Simulation summary

According to rev-vdW-DF2, Ni(tmeda)(C2H5)Cl adsorbed on Ni(111) (tmeda: tetramethylethylenediamine) (remark: some starts fell apart, so it may be short-lived) has a shortest bond from adsorbate Ni to surface Ni of 2.35 Å, a shortest bond from adsorbate C to surface Ni of 2.16 Å, a shortest bond from adsorbate N to surface Ni of 2.22 Å, a shortest bond from adsorbate Cl to surface Ni of 2.28 Å, a Ni-C bond length within the adsorbate of 1.97 Å and a C-H bond length within the adsorbate of 1.15 Å.

At the rev-vdW-DF2 level, Ni(acac)2 adsorbed on Ni/Si-terminated NiSi(111) precovered with 2.6 H per nm² (1.54 nm² cell, acac: acetylacetonate) shows a shortest bond from adsorbate Ni to surface Ni of 2.46 Å.